When holes in Sr3SnTe4 (P4/mmm) is calculated with HSE06 with spin–orbit coupling, the maximum PF/τ at 300 K is 28 ×10¹⁰ W/(m K² s), the maximum PF/τ at 600 K is 44 ×10¹⁰ W/(m K² s) and the maximum PF/τ at 900 K is 56 ×10¹⁰ W/(m K² s).

When electrons in wurtzite boron arsenide is calculated with HSE06 with spin–orbit coupling, the Seebeck coefficient at 600 K and a carrier concentration of 1e+18 cm⁻³ is -624 uV/K, the Seebeck coefficient at 600 K and a carrier concentration of 1e+19 cm⁻³ is -427 uV/K, the Seebeck coefficient at 600 K and a carrier concentration of 1e+20 cm⁻³ is -239 uV/K and the Seebeck coefficient at 600 K and a carrier concentration of 1e+21 cm⁻³ is -108 uV/K.